| formula | space group | method | result |
|---|---|---|---|
| Rb₂CrI₄ | I4/mmm | r²SCAN | Curie temperature 329 K; mean field temperature 689 K; Curie Weiss temperature 689 K; magnon bandwidth 175 meV |
| SrBiAuSe₃ | P2₁/m | r²SCAN+rVV10 | band centre from the Fermi level (filled shells, Se 4p) -2.84 eV |
| barium indium niobate | P4/mmm | HSE06 | calculated band gap 1.27 eV |
| YBS₃O₁₂ | C2/c | r²SCAN | mean Bader basin volume (Y) 12.3 Å³; mean Bader basin volume (B) 1.1 Å³; mean Bader basin volume (S) 3.4 Å³; mean Bader basin volume (O) 14.9 Å³ |